Simulation summary

lanthanum in place of an titanium atom in amorphous TiSi (averaged over the different sites) was studied in r2SCAN (remark: a learned potential made the glass), where its Bader charge of La equals 0.96 e, its Bader volume of La equals 19.8 Å³, its magnetic moment of La equals 0 μB and its distance from La to its nearest atom equals 2.82 Å.

the aqueous cleavage of the Si-Ge bond of SiH(OH)2-GeH3 (a cluster model of SiGe) by water (helped by NH3) (3 further explicit waters, etchant at 1 mol/L, associative path) was studied in ωB97M-V/SMD//B3LYP-D4 (remark: this method missed its lab check), where its electronic energy of the reactant complex relative to the separated reactants equals -47.4 kJ/mol, its electronic energy of the first transition state relative to the separated reactants (Si-O forms and H transfer) equals -9.7 kJ/mol, its electronic energy of the first intermediate relative to the separated reactants (adduct) equals -35.7 kJ/mol, its electronic energy of the second transition state relative to the separated reactants (Si-Ge breaks) equals -30.2 kJ/mol, its electronic energy of the second intermediate relative to the separated reactants (with the bond broken and a new group on the center) equals -76.3 kJ/mol and its electronic energy of the third transition state relative to the separated reactants (H transfer) equals -44.4 kJ/mol.

the reaction Mo(PhEt)2* → Mo(PhEt)* + PhEt* on Mo(110) precovered with 0.6 PhEt per nm² (1.75 nm² cell, PhEt: ethylbenzene) was studied in harmonic transition-state theory on r2SCAN+rVV10//rev-vdW-DF2 (remark: the same calculation in rev-vdW-DF2 missed its lab check on clean surfaces' barriers; the path may rise further; any barrier to entering the layer is left out; only an estimate, as no saddle converged; may be too fast, as any rise to the separated fragments isn't counted), where its log10 of the reaction probability per collision from the gas (300 °C, if the layer doesn't block it) equals 0.0.

Within rev-vdW-DF2, the reaction Rh(CH2CHCHCH2)(Cp)* → Rh(CH2CHCCH2)(Cp)* + H* on Rh(111) precovered with 10.2 O per nm² (1.57 nm² cell) is found to have a C-H distance in the transition state (breaking bond) of 1.73 Å, a magnitude of the transition state's imaginary frequency (rigid slab) of 736 cm-1, a net Bader charge on the adsorbate in the transition state of 0.39 e and a zero-point correction to the forward barrier of -0.17 eV.

a Si vacancy close to the SiO<sub>2</sub>/strained Si<sub>0.75</sub>Ge<sub>0.25</sub>(110) interface (in-plane lattice constant of Si) (0.8 Å into Si<sub>0.75</sub>Ge<sub>0.25</sub> from interface no. 2, site having 1 O and 3 Si atoms as bonding partners) was studied in TASK (remark: one site in one model; includes a wider rearrangement of the stack; its rebonding leaves an atom further out short of a bond; not converged with the cell's size; the same calculation in HSE06 missed its lab check), where its effective correlation energy U (charge +1) equals -0.90 eV and its effective correlation energy U (charge 0) equals 2.26 eV.

Within HSE06, an O vacancy with added H near the interface of monoclinic HfO<sub>2</sub>(001) on amorphous SiO<sub>2</sub> (defect depth 1.5 Å from interface 1, host m-HfO<sub>2</sub>) (remark: one site in one model; the defect moves or rebonds away from this site; its rebonding leaves an atom further out short of a bond; not checked against measurements) is found to have a binding energy (positive if bound) relative to a free H atom (charge 0 before and after) of 2.02 eV.

Within rev-vdW-DF2, the band of the N-H stretch of hydrogen-bonded NH2 bonded to Si (one mode per cell) at the reacting site after the step N-HfCl2(NH2)* + NH3 → N-HfCl(NH2)2* + HCl (earlier: HfCl4 binds at N-H and loses Cl as HCl, then NH3 replaces the grafted group's Cl with NH2, releasing HCl) on β-Si<sub>3</sub>N<sub>4</sub>(0001) functionalized with NH<sub>2</sub> at 6.0/nm² and NH at 6.0/nm² (1.5 nm² per periodic cell) (remark: such values missed their lab check in r2SCAN+rVV10; the product may have lower forms) is found to have a harmonic wavenumber of 3155 cm-1.

Within r2SCAN+rVV10, the etch step CH3F(g) → CH3 (on 1 O) + F (on 1 Al), with the surface's O-Al and O-Al formed, and O-Al parted (CH3F breaking its C-F bond) on amorphous Al<sub>2</sub>O<sub>3</sub> (bare surface) (A<sub>cell</sub> = 1.11 nm²) (remark: one patch of a glass that a learned potential made) is found to have a F-C distance at the transition state (a bond that the reaction breaks) of 2.04 Å and a lower bound on the transition state's imaginary frequency of 338 cm-1.

Within r2SCAN+rVV10, a gain peak (mostly the antisymmetric C-H stretch of CH3 bonded to N; the higher in wavenumber of 2 such) in the infrared difference spectrum (after less before, reacting groups only, field normal to the surface, 20 cm-1 line width) of the step N-H* + Hf(NEtMe)4 → N-Hf(NEtMe)3* + HNEtMe on Si(100)-(2×1) surface made up of H–Si–Si–NH<sub>2</sub> dimers with all NH<sub>2</sub> groups on one side of the row (1.2 nm² per periodic cell) (remark: the product may have lower forms) is found to have a harmonic wavenumber of 3081 cm-1.

the gas-phase dissociative ionization e⁻ + NiMe2(tmeda) → NiMe2 + tmeda⁺ + 2 e⁻ (tmeda: tetramethylethylenediamine) was studied in PBE0-D3(BJ)//ωB97X-D3(BJ) (remark: not checked against measurements; a ground state's spin is unsure), where its thermochemical threshold energy at 0 K equals 8.43 eV.

Mg on Hf's site next to Nb on Hf's site in monoclinic HfO2 [P21/c] (charge 0, spin 1/2, about C1 symmetry, nucleus: O with 2 Hf at 2.00 to 2.01 Å and 1 Mg at 2.11 Å, 2.72 Å from the atom with the most spin) was studied in DD-PBE0 on HSE06 geometries (remark: this charge is never the stable one), where its isotropic ¹⁷O hyperfine coupling a equals -6.63 MHz, its axial ¹⁷O hyperfine coupling b (A∥ = a + 2b) equals -7.30 MHz, its quadrupole coupling eQVzz/h of ¹⁷O equals 1.21 MHz and its net spin on the atom (in its Voronoi cell) equals 0.041 electrons.

Magnesium at the ruthenium position (Mg<sub>Ru</sub>) in Ru<sub>2</sub>Al<sub>3</sub> [I4/mmm] (chemical potentials bounded by the elemental phases or spontaneous vacancy formation, competing compounds not considered) was studied in optB86b-vdW on r2SCAN geometries (remark: not checked against measurements), where its solution energy (Ru-rich, Mg from bulk Mg) equals 1.93 eV and its solution energy (Al-rich, Mg from bulk Mg) equals 0.26 eV.